Crystal, Symmetry, Theory, Remark, Magnetic moment [Bohr magnetons per atom]
ZnBe(CN2)2, I-42d, r2SCAN meta-GGA, -, 0.00
Re2Ni4O11, "P321, trigonal", r2SCAN+U+rVV10, -, 0.00
Ga3La3Sb2O12, "Ia-3d, cubic", r2SCAN meta-GGA, -, 0.00
GaFeCdSrO5, "P2_12_12_1, orthorhombic", r2SCAN+U, -, 0.00
Cd2PO4F, "Pnnm, orthorhombic", HSE06 hybrid DFT, -, 0.00
Sm2Tc3Ga, P63/mmc, DFT (PBEsol), 4f moments left out, 0.00
Sr2GeO4 (strontium orthogermanate), "Pnma, orthorhombic", r2SCAN meta-GGA, -, 0.00
Zr6Al2O, Fm-3m, r2SCAN meta-GGA, -, 0.00